DFT results

O₄SbSeV (P4/nmm, tetragonal) was studied in r2SCAN+U+rVV10 (remark: the magnetic order is undecided), where its maximum atomic magnetic moment μ_max equals 0.11 μB, its μ_0M_s equals 0.01 T and its absolute DOS spin polarization at E_F equals 38 %.
K₂MnTe₂ (Ibam, orthorhombic) was studied in r2SCAN+rVV10, where its density equals 3.64 g/cm^3, its E_compound − E_competing phases equals -37 meV atom⁻¹ and its cohesive energy (E_coh) equals 3.14 eV/atom.
Within r2SCAN+U, Fe₂₂O₄₀Zn₇ (P1, triclinic) is found to have an E_form of -1.68 eV/atom.
Within r2SCAN, K3DyF6 (P-3m1) is found to have a density of 3.82 g/cm^3 and an E_compound − E_competing phases of 38 meV atom⁻¹.